First-principles data

orthorhombic HfNiGe [Pnma, no. 62]; hybrid DFT (HSE06); theoretical band gap with SOC 0.00 eV
rhombohedral Cu₃Cr₈SnS₁₆ [R3m, no. 160]; DFT (r2SCAN); shortest Cu–S distance 2.27 Å; shortest Cr–S distance 2.35 Å; shortest Sn–S distance 2.41 Å
Ru2AlGe [Fm-3m]; DFT (r2SCAN); λ at the reflectance dip 720 nm; reflectance at the dip 19 %
orthorhombic BaCe₂CoN₄ [Cmcm, no. 63]; DFT (r2SCAN); shortest Co–N distance 1.95 Å; shortest Ce–N distance 2.36 Å; shortest Ba–N distance 2.88 Å
triclinic Ca₃Co₄O₉ [P1, no. 1]; r2SCAN+U; shortest Co–O distance 1.76 Å; shortest Ca–O distance 2.27 Å
monoclinic Yb₂AmNbO₆ [Pc, no. 7]; DFT (r2SCAN); Yb 5d partial density of states at the Fermi level per eV per Yb atom 0.022; Yb 4f partial density of states at the Fermi level per eV per Yb atom 3.01; Am 6d partial density of states at the Fermi level per eV per Am atom 0.020; Am 5f partial density of states at the Fermi level per eV per Am atom 1.39; Nb 4d partial density of states at the Fermi level per eV per Nb atom 0.098; O 2p partial density of states at the Fermi level per eV per O atom 0.034
cubic Sr₃Ir₄Sn₄ [I4̄3m, no. 217]; DFT (r2SCAN); average partial charge on strontium by Bader partitioning 1.39 e; average partial charge on iridium by Bader partitioning -1.18 e; average partial charge on tin by Bader partitioning 0.14 e
monoclinic Sc₂TiNbN₄ [P2/m, no. 10]; DFT (r2SCAN); shortest Ti–N distance 2.16 Å; shortest Nb–N distance 2.18 Å; shortest Sc–N distance 2.21 Å
vendidaite (Al₂(SO₄)(OH)₃Cl·6H₂O); r2SCAN+rVV10; bulk modulus 44.8 GPa
monoclinic Cs₂ReF₇ [C2/c, no. 15]; DFT (r2SCAN); Re-projected spin moment magnitude from a calculation with spin-orbit coupling 0.96 μ_B; net spin moment μS from a spin-orbit calculation 1.96 μB per formula unit
orthorhombic Ta₅Ru₃ [Cmmm, no. 65]; DFT (r2SCAN); ε′(633 nm) 3.7; imaginary permittivity ε″ at 633 nm 40
orthorhombic Sc₆Mg₂Co [Amm2, no. 38]; DFT (r2SCAN); shortest Sc–Co distance 2.62 Å; shortest Sc–Mg distance 3.10 Å